Simulation summary

A Be(Ga)-Mn(Ga) pair in hexagonal gallium nitride (charge -1, spin 2, about Cs symmetry, nucleus: Ga with 4 N at 1.93 to 1.95 Å, 3.19 Å from the atom with the most spin, mean of 2 alike) was studied in r2SCAN on HSE06 geometries, where its quadrupole coupling eQVzz/h of ⁶⁹Ga equals -5.68 MHz and its net spin on the atom (in its Voronoi cell) equals 0.011 electrons.